Computed values

rhombohedral Y2SiI2 (space group R-3m, #166) / r2SCAN+rVV10 / mean atomic volume: 32.3 Å³ per atom
tetragonal Y2Ir3AlSi4 (space group P-4m2, #115) / DFT (r2SCAN) / shortest Ir–Si distance: 2.36 Å / shortest Al–Si distance: 2.51 Å / shortest Y–Si distance: 3.08 Å
tetragonal Sc4Pd5Zn (space group P4/mmm, #123) / DFT (r2SCAN) / wavelength at the reflectance minimum: 410 nm / reflectance at the dip minimum: 25 %
Th4P3N2 (space group C2/m) / DFT (r2SCAN) / Th 6d electron count per atom (filled states): 2.1 / centre of gravity of the occupied Th 6d states with respect to the Fermi energy: -3.54 eV / Th 5f electron count per atom (filled states): 0.6 / centre of gravity of the occupied Th 5f states with respect to the Fermi energy: -2.57 eV / P 3p electron count per atom (filled states): 3.8 / centre of gravity of the occupied P 3p states with respect to the Fermi energy: -2.68 eV